formula & symmetry & method & calculated band-gap energy [eV] \\
\hline
CuGe2Mg4Pd & P-6m2, #187 & LDA & 0.00 \\
FeMgPdPt & Pmmm, #47 & PBEsol+DMFT & 0.00 \\